1. BaCd2O3 (space group P-3m1): RPA@r2SCAN ΔH_f -1.69 eV/atom
2. GaInSb2P4 (space group Amm2): HSE06 ΔH_f 0.05 eV/atom
3. In2Zr3Hf (space group P-3m1): PET-OMAD-S (machine-learned potential) ΔH_f -0.28 eV/atom
4. CuBe5 (space group F-43m): PBEsol ΔH_f -0.07 eV/atom
5. InNb3 (space group Cmcm): PBEsol ΔH_f -0.03 eV/atom
6. CZSiS (Cu2ZnSiS4) (space group Pc): HSE06 ΔH_f -0.71 eV/atom
7. Ga2BAlN3As (space group Pm): RPA@r2SCAN ΔH_f -0.62 eV/atom
8. AlGaNi2 (space group P63/mmc): rSCAN ΔH_f -0.48 eV/atom
9. nickel monoboride (NiB) (space group Pnma): LDA ΔH_f -0.29 eV/atom; vs measured: NiB (orthorhombic, Cmcm): formation enthalpy = -46.4 kJ/mol (298 K)
10. MgSrSe2 (space group R3m): LDA ΔH_f -1.69 eV/atom
11. ZnPt2Y (space group I4/mmm): BEEF-vdW ΔH_f -0.87 eV/atom
12. Pt3Ir (space group Pmmm): r2SCAN-L ΔH_f 0.06 eV/atom
13. Y3S2 (space group R-3m): PBEsol ΔH_f -1.71 eV/atom
14. VNb5 (space group C2/m): PET-OMAD-S (machine-learned potential) ΔH_f 0.03 eV/atom
15. HfTiSi (space group Fmmm): PET-OMat-S (machine-learned potential) ΔH_f -0.67 eV/atom
16. Sn2FeNi9 (space group Immm): PET-OMat-S (machine-learned potential) ΔH_f -0.11 eV/atom
17. AuRb2Cl (space group R-3m): RPA@r2SCAN ΔH_f -1.27 eV/atom
18. Ga2OsTi (space group F-43m): SevenNet-l3i5 (machine-learned potential) ΔH_f -0.16 eV/atom
19. Ca2Br3F (space group Pn-3m): PBEsol ΔH_f -2.36 eV/atom
20. CaAuAs (space group P63mc): r2SCAN-L ΔH_f -0.90 eV/atom
21. MoTi2Si (space group Ama2): r2SCAN+SOC ΔH_f -0.50 eV/atom
22. CdHgZn2Te4 (space group P-42m): PET-MAD-S 1.6 (machine-learned potential) ΔH_f -0.49 eV/atom
23. CdMg3O4 (space group P4/mmm): r2SCAN+rVV10 (remark: doubtful: it includes the strain energy of another functional's geometry) ΔH_f -2.54 eV/atom
24. YCuZnAl (space group R3m): PBEsol ΔH_f -0.34 eV/atom